amorphous SiO2 surface bearing 4.1 OH groups per nm², tricarbonyl(trimethylenemethane)ruthenium adsorbed on a full inhibitor layer of (dimethylamino)dimethyl(octyl)silane (bound by SiMe2(nOct)(NMe2) + H* → SiC10H23* + C2H7N; 2.8 per nm²), 1.45 nm² cell
functional: transition-state theory on r²SCAN+rVV10
remark: not checked against measurements; one patch of a glass that a learned potential made; the slab has a lower form; with estimated vibrations
kB T² d ln k_des/dT for molecular desorption at 250 °C: 0.64 eV
log10 A (s⁻¹), molecular desorption, 250 °C: 17.6
log10 of the rate coefficient for molecular desorption in s⁻¹ at 150 °C: 9.9
log10 of the rate coefficient for molecular desorption in s⁻¹ at 250 °C: 11.4
log10 of the rate coefficient for molecular desorption in s⁻¹ at 350 °C: 12.4

model Ru native oxide: disordered RuO2 overlayer on Ru(0001), 3.8 OH per nm², bis(ethylcyclopentadienyl)ruthenium adsorbed on a full inhibitor layer of aniline (bound by aniline + OH* → C6H6N* + H2O; 3.8 per nm²), less one molecule per cell,, 1.57 nm² cell
functional: r²SCAN+rVV10
remark: one patch of a glass that a learned potential made
d_min(H_molecule–O_surface): 2.25 Å
z(Ru, precursor) − z(top heavy atom, undisturbed layer): -1.4 Å
Q_Bader(adsorbate): 0.08 e

bare (111) face of platinum, reaction Hf(MeCp)2Me(OMe) → Hf(MeCp)2(OMe)* + Me* (Hf(MeCp)2Me(OMe) = methoxo(methyl)bis(methylcyclopentadienyl)hafnium), 1.07 nm² cell, gas at 10 Pa
functional: transition-state theory on r²SCAN+rVV10
remark: this method missed its lab check on sticking probabilities; a higher saddle may lie on the way; an approximate top, which may be no true saddle; its electronic state is in doubt; the saddle may be that of another motion; with estimated vibrations
Arrhenius activation energy referenced to the adsorbed state at 250 °C: 0.22 eV
log10(ν / s⁻¹) of the reaction out of the adsorbed state at 250 °C: 13.1
log k (base 10, k in s⁻¹) for the surface reaction from the adsorbed state at 250 °C: 10.9
log10 kr (reverse reaction, kr in s⁻¹) at 250 °C: -7.4
log10 of the reaction probability per impingement at T = 250 °C: 0.0

Ru(0001), with a quarter layer of O in hcp hollows (2×2), reaction [C6H6N]* + MoCl5 → Cl* + [C6H6N]MoCl4* at a full inhibitor layer of aniline (bound by aniline → C6H6N* + ½ H2; 4.0 per nm²), 1.76 nm² cell, gas at 10 Pa
functional: transition-state theory on r²SCAN+rVV10
remark: not checked against measurements; an unconfirmed saddle; each molecule is taken to wait as the bound ion; the adsorbed precursor is ionized, so this holds only at about one per cell; with estimated vibrations
log10(ν / s⁻¹) of the reaction out of the adsorbed state at 400 °C: 12.0
log k (base 10, k in s⁻¹) for the surface reaction from the adsorbed state at 400 °C: -5.3

bare (100) face of copper, reaction Ru(tmm)(CO)3 → Ru(tmm)(CO)2* + CO* (Ru(tmm)(CO)3 = tricarbonyl(trimethylenemethane)ruthenium) at a full inhibitor layer of butanethiol (bound by BuSH → C4H9S* + ½ H2; 5.9 per nm²), less one molecule per cell,, 1.01 nm² cell, gas at 10 Pa
functional: transition-state theory on rev-vdW-DF2//r²SCAN+rVV10
remark: not checked against measurements; the reference layer relaxed to a lower form; with estimated vibrations
Arrhenius activation energy referenced to the adsorbed state at 250 °C: 1.75 eV
log k (base 10, k in s⁻¹) for the surface reaction from the adsorbed state at 250 °C: -4.1
log10 of the one-way (forward) rate per site in s⁻¹ at 250 °C, with no reverse reaction: -15.4

amorphous HfO2 surface bearing 6.7 OH groups per nm², reaction O-H* + MoO2Cl2 → O-MoO2Cl* + HCl at a full inhibitor layer of bis(dimethylamino)dimethylsilane (bound by SiMe2(NMe2)2 + H* → SiC4H12N* + C2H7N; 1.7 per nm²), 1.19 nm² cell
functional: rev-vdW-DF2//r²SCAN+rVV10
remark: not checked against measurements; a structure isn't fully relaxed; one patch of a glass that a learned potential made
reaction energy to the adsorbed products, relative to the separated reactants: -0.67 eV

clean TiN(100) surface, reaction [C2H4S2]H* + Ru(EtCp)2 → [C2H4S2]Ru(EtCp)* + EtCpH (Ru(EtCp)2 = bis(ethylcyclopentadienyl)ruthenium) at a full inhibitor layer of 1,2-ethanedithiol (bound by ethanedithiol → C2H5S2* + ½ H2; 3.4 per nm²), 1.78 nm² cell
functional: rev-vdW-DF2//r²SCAN+rVV10
remark: not checked against measurements; other bonds change too; the reference layer relaxed to a lower form
reaction energy to the adsorbed products, relative to the separated reactants: 0.57 eV
ΔEr for non-interacting reactants going to non-interacting products: 0.31 eV

a-Al2O3 (F coverage: 7.2 nm⁻²), reaction Hf(OtBu)4 → Hf(OtBu)3* + OtBu* (Hf(OtBu)4 = tetrakis(tert-butoxo)hafnium), 2.22 nm² cell, gas at 10 Pa
functional: transition-state theory on HSE06-D3(BJ)//r²SCAN+rVV10
remark: r2SCAN+rVV10 missed its lab check on sticking probabilities; a higher saddle may lie on the way; an unconfirmed saddle; includes a rearrangement of the surface; one patch of a glass that a learned potential made; the slab has a lower form; with estimated vibrations
Arrhenius activation energy referenced to the adsorbed state at 250 °C: 0.27 eV
log k (base 10, k in s⁻¹) for the surface reaction from the adsorbed state at 250 °C: 12.1

bare W(110), reaction Hf(NMe2)4 → C8H23HfN4* + H* (by C-H scission; Hf(NMe2)4 = tetrakis(dimethylamido)hafnium) at a full inhibitor layer of pentanenitrile (bound by BuCN → C5H8N* + ½ H2; 2.7 per nm²), less one molecule per cell,, 1.48 nm² cell, gas at 10 Pa
functional: transition-state theory on rev-vdW-DF2//r²SCAN+rVV10
remark: not checked against measurements; an unconfirmed saddle; other bonds change too; with estimated vibrations
log10 kr (reverse reaction, kr in s⁻¹) at 250 °C: 0.3

H-passivated Si(110) with a single H bonded to every outermost Si atom, reaction Si-H* + MoOCl4 → Si-Cl* + MoHOCl3, 1.25 nm² cell
functional: HSE06-D3(BJ)//r²SCAN+rVV10
remark: not checked against measurements; the gaseous product is hardly bound there
reaction energy to the adsorbed products, relative to the separated reactants: -0.42 eV

pristine Ru(10-10) compared to a-SiO2 with a surface OH density of 4.1 per nm², initial uptake of RuO4 with no inhibitor, precursor at 10 Pa
functional: transition-state theory on r²SCAN+rVV10 (no better than guessing on published processes)
remark: this method missed its lab check on sticking probabilities; first steps on ideal surfaces, not a film's selectivity; one patch of a glass that a learned potential made; the limits are for a further step that takes 1 s or no time; the slab has a lower form; this approach missed its lab check on selectivity; uptake on Ru(10-10) may be too high
lower limit of log10 r_uptake(Ru(10-10)) − log10 r_uptake(SiO2) at 150 °C: 11.3
lower limit of log10 r_uptake(Ru(10-10)) − log10 r_uptake(SiO2) at 250 °C: 10.0
lower limit of log10 r_uptake(Ru(10-10)) − log10 r_uptake(SiO2) at 350 °C: 9.1
upper bound of log_10(r_Ru(10-10)/r_SiO2), r = uptake rate, at 150 °C: 23.4
upper bound of log_10(r_Ru(10-10)/r_SiO2), r = uptake rate, at 250 °C: 22.0
upper bound of log_10(r_Ru(10-10)/r_SiO2), r = uptake rate, at 350 °C: 21.1

hydroxylated wurtzite ZnO(0001), with 5.6 bridging OH per nm², reaction O-H* + Hf(NEtMe)4 → O-Hf(NEtMe)3* + HNEtMe (Hf(NEtMe)4 = tetrakis(ethylmethylamido)hafnium), 1.08 nm² cell, gas at 10 Pa
functional: transition-state theory on HSE06-D3(BJ)//r²SCAN+rVV10
remark: r2SCAN+rVV10 missed its lab check on sticking probabilities; crowded by its periodic images; includes a rearrangement of the surface; other bonds change too; the polar slab has an unscreened field; with estimated vibrations
log10(r_net / s⁻¹) per site at 150 °C, competing reactions neglected: 4.1
log10(r_net / s⁻¹) per site at 250 °C, competing reactions neglected: 4.1
log10(r_net / s⁻¹) per site at 350 °C, competing reactions neglected: 4.0
log10(r_net / s⁻¹) per site at 450 °C, competing reactions neglected: 4.0

(0001) surface of β-Si3N4 with 6.0 OH and 6.0 NH groups per square nanometre, reaction O-H* + MoCl5 → O-MoCl4* + HCl at a full inhibitor layer of bis(dimethylamino)dimethylsilane (bound by SiMe2(NMe2)2 + H* → SiC4H12N* + C2H7N; 2.0 per nm²), 1.50 nm² cell
functional: r²SCAN+rVV10
remark: the slab has a lower form
dTS(H–Cl), reacting atoms: 1.36 Å
dTS(Mo–O), reacting atoms: 1.98 Å
dTS(O–H), reacting atoms: 1.59 Å
dTS(Mo–Cl), reacting atoms: 2.61 Å

amorphous WO3 with 4.1 OH per nm² (a model of tungsten's native oxide), carrying the product of O-H* + Mo(cht)(CO)3 → O-Mo(CO)3(cht·H)*, reaction Mo(CO)3(cht·H)* + H2 → MoH(CO)3* + cht·H2, 1.46 nm² cell
functional: r²SCAN+rVV10
remark: not checked against measurements; a higher saddle may lie on the way; one patch of a glass that a learned potential made; the precursor's own reaction is doubtful
ETS − EIS, with the adsorbed state as initial state (IS): 1.21 eV
ΔETS (vs. separated reactants): 1.11 eV

hydroxylated hexagonal La2O3(0001), with 10.0 OH per nm², reaction [C4H9S]* + MoCl5 → Cl* + [C4H9S]MoCl4 at a full inhibitor layer of butanethiol (bound by BuSH + OH* → C4H9S* + H2O; 5.8 per nm²), 1.20 nm² cell
functional: HSE06-D3(BJ)//r²SCAN+rVV10
remark: not checked against measurements; other bonds change too; the slab has a lower form; the surface has many forms, and lower ones may exist
ΔEr for non-interacting reactants going to non-interacting products: -0.81 eV

amorphous MoO3 with 4.1 OH per nm² (a model of molybdenum's native oxide), carrying the product of O-H* + Ru(dmpd)2 → O-Ru(dmpd)* + Hdmpd, reaction Ru(dmpd)* + H2 → RuH(dmpd)* + H* (with that H on an atom that held the fragment), 1.46 nm² cell, gas at 10 Pa
functional: transition-state theory on HSE06-D3(BJ)//r²SCAN+rVV10
remark: not checked against measurements; from a constrained structure, not a true saddle; one patch of a glass that a learned potential made; the precursor's own reaction is doubtful; the product can fall back, so it assumes a further step that takes 1 s; with estimated vibrations
log10(r_net / s⁻¹) per site at 150 °C, competing reactions neglected: -7.6
log10(r_net / s⁻¹) per site at 250 °C, competing reactions neglected: -5.6
log10(r_net / s⁻¹) per site at 350 °C, competing reactions neglected: -4.5
log10(r_net / s⁻¹) per site at 450 °C, competing reactions neglected: -5.2